At the HSE06+D3 level, Ca₃Cd₇(OH)₁₀Cl₁₀ in P2₁/m shows a computed direct band gap of 4.83 eV, a computed band gap in the presence of spin-orbit coupling of 4.83 eV, a ρ of 3.81 g cm⁻³ and an energy relative to competing phases of 11 meV per atom.
According to r2SCAN+rVV10, BaLa₂IrPdPt in Cmcm has a ρ of 9.70 g cm⁻³, an E_coh per atom of 5.64 eV/atom and a DOS at E_F of 0.471 per eV per atom.
According to HSEsol, Mg₈Zn₃GaSe₁₂ in Cm has a ΔH_f of -1.2 eV/atom.
At the r2SCAN meta-GGA level, the (201) surface of Bi2Ti4O11 in C2/c shows a surface energy per unit area of 0.9 J/m².
At the r2SCAN meta-GGA level, Rb2Ir2PtGe3 in Cmcm shows a volume of 24 Å^3/atom.
According to HSE06 hybrid DFT, BaPdO3 in P63/mmc has a computed energy gap of 1.6 eV.
According to r2SCAN meta-GGA, Ba₃Sc₂O₅Cl₂ in I4/mmm has a modulus of elasticity in shear of 41 GPa and an E of 104 GPa.
According to r2SCAN meta-GGA, La₄IrIn₆Ga₆ in Im3̄m has a B_0 of 68 GPa.
According to RPBE, the (0001) surface of Mg₂Ti₃Pd₂₃ in R3̄m (slab: large) has a RPBE adsorption energy of H of -0.43 eV, an OH adsorption energy (RPBE) of 1.01 eV and a difference in adsorption energy (H minus OH) calculated with the RPBE functional of -1.44 eV.
According to r2SCAN+rVV10, the (011) surface of Li₁₆Zn₈Al₁₆Se₃₇S₂ in P1 (remark: may be polar) has a surface energy per unit area of 0.7 J/m².
At the r2SCAN meta-GGA level, the (010) surface of Tl3VO4 in Imm2 shows a surface energy per unit area of 0.3 J/m².
At the r2SCAN meta-GGA level, Cs2Rb2BaSrTh2O8 in P2 shows a computed energy gap of 3.5 eV.